1. low-density a-InGaZnO4 model with ρ = 5.53 g·cm⁻³, Zn atom (bonded to 3 O and 1 H; to 4 O without the defect; 1.74 Å from the defect) at interstitial H (charge -1; as H on metal; nearest metals Zn at 1.6 Å, Zn at 1.7 Å, In at 2.3 Å, Ga at 3.3 Å and Zn at 3.5 Å): DFT (r2SCAN) (remark: not checked against measurements; a learned potential made the glass; usually not the lowest form at this charge; without the cell's charged background, about 0.2 eV higher per unit of positive charge; with the core hole its sign may differ) initial-state ΔBE(Zn 1s) vs. the Zn mean in the defect-free film 0.11 eV, Zn 1s binding energy shift in the initial-state approximation, relative to the same atom without the defect 0.13 eV